Calculated properties

At the DFT (PBE) level, Na9SbP2 in Immm shows a calculated band gap of 0.6 eV.
According to DFT-LDA, the (11-20) surface of ilmenite-type ZnGeO3 in R-3 (10.0 Å film) (remark: doubtful: the cells may differ in a second way, such as a distortion that only some of them made, so their differences needn't come from the stated change) has a calculated band gap of 1.8 eV.
At the hybrid DFT (HSE06) level, the (110) face of thortveitite-type Mg2As2O7 in C2/m (15.5 Å thick) (remark: doubtful: the cells may differ in a second way, such as a distortion that only some of them made, so their differences needn't come from the stated change) shows a calculated band gap of 4.9 eV.
According to HSEsol, the (100) face of monoclinic Sc3In2N5 in C2/m (9.2 Å thick) has a calculated band gap of 0.0 eV.